crystal & space group & method & result \\
\hline
BiFe2ScO6 & R3, No. 146 & r²SCAN+U & rms displacement along one axis at 298 K (Bi) 0.078 Å; rms displacement along one axis at 298 K (Fe) 0.069 Å; rms displacement along one axis at 298 K (Sc) 0.070 Å; rms displacement along one axis at 298 K (O) 0.080 Å \\
Nd3Au3Bi4 & I-43d, No. 220 & r²SCAN+rVV10 & rms displacement along one axis at 298 K (Nd) 0.093 Å; rms displacement along one axis at 298 K (Au) 0.100 Å; rms displacement along one axis at 298 K (Bi) 0.087 Å \\
Al5O3N3 & Pmm2, No. 25 & DFT-r2SCAN & rms displacement along one axis at 298 K (Al) 0.062 Å; rms displacement along one axis at 298 K (O) 0.075 Å; rms displacement along one axis at 298 K (N) 0.062 Å \\
Rb2LiVO4 & Cmc21 & DFT-r2SCAN & rms displacement along one axis at 298 K (Rb) 0.145 Å; rms displacement along one axis at 298 K (Li) 0.136 Å; rms displacement along one axis at 298 K (V) 0.111 Å; rms displacement along one axis at 298 K (O) 0.148 Å \\
CsVN2 & Fd-3m, No. 227 & DFT-r2SCAN & rms displacement along one axis at 298 K (Cs) 0.116 Å; rms displacement along one axis at 298 K (V) 0.063 Å; rms displacement along one axis at 298 K (N) 0.103 Å \\
La2CuP2O & C2/m, No. 12 & DFT-r2SCAN & rms displacement along one axis at 298 K (La) 0.076 Å; rms displacement along one axis at 298 K (Cu) 0.095 Å; rms displacement along one axis at 298 K (P) 0.088 Å; rms displacement along one axis at 298 K (O) 0.087 Å \\
PtP2O7 & P21/c, No. 14 & DFT-r2SCAN & rms displacement along one axis at 298 K (Pt) 0.056 Å; rms displacement along one axis at 298 K (P) 0.065 Å; rms displacement along one axis at 298 K (O) 0.089 Å \\
Ca3MgTe4 & P4/mmm, No. 123 & r²SCAN+rVV10 & rms displacement along one axis at 298 K (Ca) 0.108 Å; rms displacement along one axis at 298 K (Mg) 0.214 Å; rms displacement along one axis at 298 K (Te) 0.107 Å \\